Formula  Space group  Method  Remark  Result
C$_5$H$_7$Cl$_2$NO$_2$  P2$_1$/c, no. 14  r2SCAN+rVV10  -  H–Cl nearest-neighbor distance 2.03 Å
SrYAgSe3  Cmcm  r2SCAN+rVV10 shifted to the HSE06 gap  -  long-wavelength limit of the optical refractive index n$_∞$ 2.57; electronic contribution to the dielectric constant 6.63; n at 589 nm 2.78; optical birefringence (λ → ∞) 0.030; refractive-index anisotropy at 589 nm 0.046; photon energy at which the direct absorption coefficient reaches 1 μm⁻¹ 2.52 eV
CaSb$_{10}$O$_{10}$S$_6$  C2/c, no. 15  r2SCAN shifted to the HSE06 gap  -  calculated absorption onset relative to the band gap 0.05 eV; photon energy at which the direct absorption coefficient reaches 10 μm⁻¹ 3.16 eV; optical absorption coefficient for vertical transitions at a wavelength of 589 nm 0.00 per μm; theoretical maximum power conversion efficiency of a 0.5 μm thick solar cell from direct absorption 11.0 %
AgMn$_2$GeTe$_4$  I-42m, no. 121  r2SCAN+rVV10  -  formation energy -0.25 eV per atom
titanium vanadium boride Ti$_4$VB$_6$  Cmmm, no. 65  r²SCAN  -  C11 581 GPa; C12 69.9 GPa; C13 99.9 GPa; C22 485 GPa; C23 132 GPa; C33 420 GPa
K$_2$Bi(IO$_3$)$_5$  Aem2, no. 39  r²SCAN  -  mean Bader basin volume V$_{Bader}$ of K 20.6 Å^3; mean Bader basin volume V$_{Bader}$ of Bi 16.5 Å^3; mean Bader basin volume V$_{Bader}$ of I 16.5 Å^3; mean Bader basin volume V$_{Bader}$ of O 16.7 Å^3
yttrium magnesium copper germanide Y$_2$MgCu$_3$Ge$_4$  P-4m2, no. 115  r²SCAN  -  ρλ along the worst axis 59.1 ×10⁻¹⁶ Ω m²
C$_{26}$H$_{18}$N$_8$O$_6$  P-1, no. 2  r2SCAN+rVV10  -  average electron effective mass 7.60 mₑ
LaCo$_2$BC  Cmcm, no. 63  r²SCAN  -  ρλ along the worst axis 28.2 ×10⁻¹⁶ Ω m²
ZrW$_2$Fe$_9$ intermetallic  R-3m, no. 166  r²SCAN  -  calculated energy gap including spin-orbit interaction 0.00 eV
BaCaP$_4$O$_{12}$  P2$_1$/c, no. 14  r²SCAN  -  C11 94.4 GPa; C12 17.4 GPa; C13 23.4 GPa; C22 61.9 GPa; C23 36.6 GPa; C33 70.9 GPa
thallium tin sulfide Tl$_2$Sn$_2$S$_5$  C2/c, no. 15  r2SCAN+rVV10  -  calculated change in the smallest direct energy gap per unit volumetric strain 1.79 eV; hydrostatic bulk modulus 33.7 GPa
C$_{16}$H$_{12}$BrNO  P-1, no. 2  r2SCAN with spin–orbit coupling  -  hole-band spin splitting 0.00 meV; linear spin-splitting coefficient for holes 0.00 eV Å; SOC-induced conduction-band spin splitting 0.00 meV; spin-splitting parameter α of the conduction band 0.00 eV Å
lithium samarium holmium selenide Li$_4$Sm$_3$HoSe$_8$  R-3m, no. 166  r2SCAN shifted to the HSE06 gap  -  long-wavelength limit of the optical refractive index n$_∞$ 2.49; electronic contribution to the dielectric constant 6.22; n at 589 nm 2.69; optical birefringence (λ → ∞) 0.112; refractive-index anisotropy at 589 nm 0.152; photon energy at which the direct absorption coefficient reaches 1 μm⁻¹ 3.24 eV
potassium magnesium zirconium sulfide K$_2$MgZr$_2$S$_6$  C2/m, no. 12  r2SCAN+rVV10  -  V$_{zz}$ at the K nucleus -2.27 ×10²¹ V/m²; (V$_{xx}$ − V$_{yy}$)/V$_{zz}$ at the K site 0.08; magnitude of e²qQ/h at the K site 3.31 MHz; highest pure quadrupole resonance frequency of potassium 1.66 MHz; V$_{zz}$ at the Mg nucleus -0.118 ×10²¹ V/m²; (V$_{xx}$ − V$_{yy}$)/V$_{zz}$ at the Mg site 0.33
Rb4Ce3TbS8  R-3m  r2SCAN+rVV10  -  average partial charge on rubidium by Bader partitioning 0.80 e; average partial charge on cerium by Bader partitioning 1.88 e; average partial charge on terbium by Bader partitioning 1.97 e; average partial charge on sulfur by Bader partitioning -1.35 e
Ti$_2$RuRh$_9$ intermetallic  P4/mmm, no. 123  r²SCAN  metallic, and in good metals electrons carry most of the heat  bulk-to-shear modulus ratio 1.73; v$_l$ 6.48 km/s; shear wave velocity 3.71 km/s; average sound speed v$_{avg}$ 4.12 km/s; Debye temperature θ$_D$ 510 K; minimal lattice thermal conductivity (k$_{min}$) 1.3 W/m·K
C$_{11}$H$_{12}$N$_2$O$_9$  P-1, no. 2  HSE  -  calculated minimum direct band gap 3.35 eV; calculated energy gap including spin-orbit interaction 3.35 eV
LiCm$_2$IrO$_6$  P2$_1$/c, no. 14  r²SCAN  -  average volume per atom 11.9 Å^3/atom
SrIn$_2$Bi$_2$ intermetallic  Cmcm, no. 63  r2SCAN+rVV10  -  average partial charge on strontium by Bader partitioning 1.35 e; average partial charge on indium by Bader partitioning 0.06 e; average partial charge on bismuth by Bader partitioning -0.73 e
Hf$_6$Zn$_5$In intermetallic  Immm, no. 71  r²SCAN  -  lightness (L*) 77; color coordinate a* 2; b* (CIELAB color) 0.00; metric chroma C*$_{ab}$ 2
C21H13BF2N2S  P-1  r2SCAN+rVV10  -  electron effective mass along a direction 12° from [10−1] 2.7 mₑ; electron effective mass along a direction 30° from [111] 5.4 mₑ; effective electron mass along a direction 8° from [010] 8.5 mₑ
ZrPS  P4/nmm, no. 129  r²SCAN  -  zirconium 4d occupation number per atom 2.9; phosphorus 3p occupation number per atom 3.4; occupied P 3p band center relative to the Fermi level -5.02 eV; sulfur 3p occupation number per atom 4.6; occupied S 3p band center relative to the Fermi level -4.76 eV
zinc platinum fluoride ZnPtF$_5$  C2/c, no. 15  r2SCAN shifted to the HSE06 gap  -  calculated absorption onset relative to the band gap 0.00 eV; photon energy at which the direct absorption coefficient reaches 10 μm⁻¹ 2.90 eV; optical absorption coefficient for vertical transitions at a wavelength of 589 nm 0.00 per μm; theoretical maximum power conversion efficiency of a 0.5 μm thick solar cell from direct absorption 5.8 %
MgTiSiO$_5$  P1, no. 1  r²SCAN  -  bulk-to-shear modulus ratio 1.42; v$_l$ 7.76 km/s; shear wave velocity 4.68 km/s; average sound speed v$_{avg}$ 5.17 km/s; Debye temperature θ$_D$ 701 K; minimal lattice thermal conductivity (k$_{min}$) 2.0 W/m·K
CaLaNi4Sn2  P-6m2  r²SCAN  -  ρλ along the worst axis 28.2 ×10⁻¹⁶ Ω m²
pyroxene CaMnGe$_2$O$_6$  -  r2SCAN+U  -  average partial charge on calcium by Bader partitioning 1.64 e; average partial charge on manganese by Bader partitioning 1.58 e; average partial charge on germanium by Bader partitioning 2.44 e; average partial charge on oxygen by Bader partitioning -1.35 e
Sr$_2$MgCu$_2$ intermetallic  Immm, no. 71  r²SCAN  -  volume-specific absorption cross-section σ$_{abs}$/V of a small sphere in H₂O (400–700 nm) 36 μm²/μm³; volume-specific absorption cross-section σ$_{abs}$/V of a small sphere in H₂O (700–1350 nm) 5.0 μm²/μm³
actinium aluminum neptunium oxide AcAlNpO$_6$  P312, no. 149  r²SCAN  -  electron DOS mass m$_{de}$ 13 mₑ; effective density of states in the conduction band at 300 K 1.2e+21 cm⁻³; E(next same-spin CB) − E(lowest CB) 0.03 eV; energy offset to the CBM of the other spin channel 0.15 eV; effective hole mass 22 mₑ; hole density-of-states effective mass 12 mₑ
MnFeO(BO3)  Pnma  r2SCAN+U  -  electron DOS mass m$_{de}$ 7.0 mₑ; effective density of states in the conduction band at 300 K 4.6e+20 cm⁻³; E(next same-spin CB) − E(lowest CB) 0.00 eV; energy offset to the CBM of the other spin channel 2.58 eV; effective hole mass 1.6 mₑ; hole density-of-states effective mass 1.5 mₑ
Y$_2$Pd$_2$In$_3$ intermetallic  C2/m, no. 12  r²SCAN  -  average partial charge on yttrium by Bader partitioning 1.65 e; average partial charge on palladium by Bader partitioning -1.30 e; average partial charge on indium by Bader partitioning -0.23 e
calcium yttrium nickel phosphide CaYNi$_4$P$_4$  P4/mmm, no. 123  r²SCAN  -  C11 265 GPa; C12 60.6 GPa; C13 92.8 GPa; C33 238 GPa; C44 104 GPa; C66 60.5 GPa